DFT results

* manganese disilicide(0 0 1) slab (space group I4/mmm), 3.7 Å thick layer: HSE06 hybrid DFT (remark: doubtful: it includes the strain energy of another functional's geometry) specific surface energy 1.28 J/m^2
* scheelite-type SrZnF4: TASK theoretical smallest direct gap 7.819 eV
* Ca3Pd9B2Sn (space group P-3m1), Na-for-Ca substitution (12-fold site), 1 of 6 replaced: PET-OMAD-S (machine-learned potential) substitution energy E_sub 1.77 eV
* Ca3Zn2Cd2 (space group Immm): r2SCAN+D4 theoretical VBM–CBM gap 0.00 eV
* Ag2Cu4O7F (space group P1), small pair separation: SevenNet-0 (machine-learned potential) pair interaction energy (negative = attractive) -0.104 eV
* HfZrCS (space group P-6m2), F-for-C substitution, 1 of 8 replaced: r2SCAN+SOC substitution energy E_sub 0.24 eV
* TiCuAgF8 (space group P3m1): SevenNet-0 (machine-learned potential) E_form -2.13 eV/atom
* TiVN(1 0 0) slab (space group P4/nmm), 4.5 Å thick layer: DFT (PBEsol) vacuum work function 3.50 eV
* TiTa5Al2C4 (space group P-3m1): DFT-LDA average DOS within approximately ±0.4 eV of the Fermi level 0.253 states/eV per atom
* In3Al3As2Sb4 (space group Cm), neutral missing Al atom (next to 2 As and 2 Sb), pure-element reservoirs, 36-atom supercell: r2SCAN+SOC (remark: doubtful: it includes the strain energy of another functional's geometry) defect formation enthalpy ΔHf 2.32 eV
* NiAl5(1 1 0) slab (space group P4/mmm), 7.9 Å thick layer: HSE06 hybrid DFT vacuum work function 4.50 eV
* NbPd(1 0 0) slab (space group C2/m), 18.1 Å thick layer: MS1 (remark: doubtful: it includes the strain energy of another functional's geometry) specific surface energy 1.95 J/m^2
* NbRu2Fe (space group P4/mmm), (110) surface, 4.4 Å film: HSE06 hybrid DFT magnetic moment 1.12 μ_B/atom
* La2AsTe(1 1 0) slab (space group P4/mmm), 9.4 Å thick layer: HSE06 hybrid DFT theoretical VBM–CBM gap 0.00 eV
* Pt3Au2Cu4(1 0 0) slab (space group C2/m), 4.0 Å thick layer: DFT (PBEsol) average DOS within approximately ±0.2 eV of the Fermi level 0.661 states/eV per atom
* Cu2Pd3O8 (space group Imm2): DFT-LDA (remark: doubtful: it includes the strain energy of another functional's geometry) E_form -0.64 eV/atom